First-principles data

Crystal; System; Functional; Remark; d_NN(Pt–O) at q = +4 [Å]; d_NN(Pt–Al) at q = -2 [Å]
magnesium aluminium oxide spinel; platinum at an interstitial site; HSE06; the guest may have taken a host atom's site; 1.98; 2.36